DFT results

crystal  method  W_sep [J/m^2]  minimum interfacial distance [Å]  interfacial dipole [eV]
tetragonal tin dioxide (100) grown on cubic cesium lead chloride (110)  r²SCAN+rVV10  0.682  2.47  1.01